Q: What does DFT (r2SCAN) give for a Ga atom (bonded to 4 O; 3.32 Å from the defect) at an O vacancy (charge 0; the missing O was bonded to 2 Ga and 2 Zn; nearest metals Ga at 1.5 Å, Ga at 1.7 Å, Zn at 2.5 Å, Zn at 2.6 Å and Ga at 3.3 Å) in amorphous Ga-Zn oxide (Ga:Zn = 5:1) (remark: not checked against measurements; a learned potential made the glass; with the core hole its sign may differ)?
A: The Ga 1s binding energy shift in the initial-state approximation, relative to the Ga mean in the pristine film is 0.24 eV and the Ga 1s binding energy shift without final-state effects, relative to the same atom in the absence of the defect is 0.04 eV.

Q: What does rev-vdW-DF2//r2SCAN+rVV10 give for AlMe2Cl adsorbed on amorphous SiO2 with 4.1 F per nm² (undissociated, 0.69 molecules/nm²) (remark: not checked against measurements; one small patch, and a learned potential made the glass; the surface is metastable, as it has a lower form; at best metastable, as a reacted form is lower in r2SCAN+rVV10)?
A: The adsorption energy referenced to half a gas-phase [AlMe2Cl]2 molecule is 0.09 eV.

Q: What does LAK on r2SCAN geometries give for Si3Ge (P-4m2) with In on 0.694% of the Si sites (2.5×10²⁰ cm⁻³) (ordered alloy, periodic array of neutral dopants, site beside 2 Si and 2 Ge, at the undoped r2SCAN lattice, site symmetry mm2, no spin-orbit coupling) (remark: the same calculation in HSE06 missed its lab check; another form is close in energy, and other methods may prefer it)?
A: The conductivity effective mass of the undoped host with the same number of holes in the rigid-band model is 0.331 m_0 and the unscreened plasma energy Ep for an equal density of holes in the frozen band structure of the undoped crystal is 1.02 eV.

Q: What does PBEsol ΔSCF on HSE06 geometries give for a Zr atom (bonded to 6 O at 1.99 to 2.61 Å; 2.2 Å from the defect's centre; 0.6 Å into the amorphous ZrO2 from the interface) at an O vacancy (charge +2; 0.3 Å into the amorphous Al2O3 from the interface) in a stack of amorphous Al2O3 with an amorphous ZrO2 overlayer (remark: atoms' shifts narrowly missed their lab check; one small model of the interface; includes a wider rearrangement of the stack; atoms move off their sites; the defect has rebonded away from its first site; not converged with the cell's size)?
A: The Zr 3d chemical shift relative to the same atom in the absence of the defect is 0.52 eV and the contribution of initial-state effects to the zirconium 3d XPS shift compared with the same atom without the defect is 0.56 eV.

Q: What does PBEsol ΔSCF on HSE06 geometries give for an added F atom (bonded to 1 Si at 1.64 Å; 1.5 Å into the Si from the interface) at a regular Si-Si bond with added 2 F (charge 0; 1.3 Å into the Si from the interface) in a stack of SiO2/Si(001) structure after nitridation (remark: atoms' shifts narrowly missed their lab check; one small model of the interface)?
A: The XPS binding energy of F 1s from the silicon valence-band edge, calibrated to a single measured peak is 685.61 eV.

Task: estimate the r2SCAN ΔSCF on r2SCAN+rVV10 geometries result for a C atom (in C3CoNO4; bonded to O and Co; one of 3 alike) of reacted Co(CO)3(NO) (inserted into a surface Si-Si bond) on Si(100)-(2×1):H with H–Si–Si–H dimers (adsorbate coverage of 0.85 per nm²) (remark: not checked against measurements; other products may be lower).
Answer: initial-state part of the C 1s shift (relative to C bonded to O and Co in gaseous Co(CO)3(NO)) -0.32 eV

Task: estimate the HISS result for H_i defect in amorphous In-Ga-Zn oxide, cation ratio In:Ga:Zn = 1:3:6 (154-atom supercell, sample 8, EF at the CBM, referenced to ½H2) (remark: a learned potential made the glass; the activation energy is too high, to judge by measurements).
Answer: sum of the lowest formation energy and the long-range migration barrier, charge +1 0.86 eV

Q: What does HSE06 (relaxed in HSE06) give for an O vacancy holding two H in amorphous In-Ga-Zn oxide (In:Ga:Zn = 4:2:3) (remark: a learned potential made the glass; not checked against measurements; in r2SCAN it would probably ionise first at some sites)?
A: The lowest single-hop barrier, standard deviation over sites (q = 0, H moves among the metals) is 0.41 eV.

Task: estimate the HSE06 on r2SCAN geometries result for an O atom (bonded to 1 In and 3 Zn; 3.26 Å from the defect) at an O vacancy (charge +2; the missing O was bonded to 2 In and 2 Zn; nearest metals Zn at 2.0 Å, Zn at 2.4 Å, In at 2.4 Å, In at 2.7 Å and Zn at 3.0 Å) in amorphous 5:1:6 indium-gallium-zinc oxide (remark: such values missed their lab check; a learned potential made the glass).
Answer: ¹⁷O quadrupole coupling constant (C_Q) -2.92 MHz

Task: estimate the HSE06 on r2SCAN geometries result for InP (F-43m) with 6.25% of the P atoms replaced by Ge (1.2×10²¹ cm⁻³) (periodically repeated neutral impurity, at the pure host's r2SCAN+rVV10 lattice constants, SOC not included) (remark: this method missed its lab check).
Answer: optical band gap widening of the undoped host with the same number of holes in the rigid-band model 0.536 eV, conductivity effective mass of the undoped host with the same number of holes in the rigid-band model 0.522 m_0 and unscreened plasma energy Ep for an equal density of holes in the frozen band structure of the undoped crystal 1.80 eV

Q: What does harmonic transition-state theory on optB88-vdW//rev-vdW-DF2 give for the surface step MoI4* + SiH3* → MoI3* + SiH3I* on the silicon-terminated (112) face of tetragonal MoSi2 (remark: the same calculation in rev-vdW-DF2 missed its lab check on barriers; a lower path, on which other bonds change too, may exist; no saddle, as the path falls straight to the products; further bonds break past the saddle)?
A: The log10 k_fwd (s⁻¹ per site, unit coverages) at 200 °C is 6.3, the log10 k_fwd (s⁻¹ per site, unit coverages) at 300 °C is 7.1, the log10 k_fwd (s⁻¹ per site, unit coverages) at 400 °C is 7.6 and the log10 kb (s⁻¹ per site, unit coverages) at 300 °C is 2.5.

Q: What does HSE06 ΔSCF on r2SCAN geometries give for an O atom (neighbours Ga at 1.90 Å (which has 5 O), Ga at 1.91 Å (5 O), In at 2.16 Å (6 O), In at 2.26 Å (6 O)) in amorphous form of InGaZnO4 (pristine structure from quench run 8) (remark: not checked against measurements; a learned potential made the glass)?
A: The O 1s chemical shift in binding energy, referenced to the average of all O sites in the defect-free film is 0.03 eV.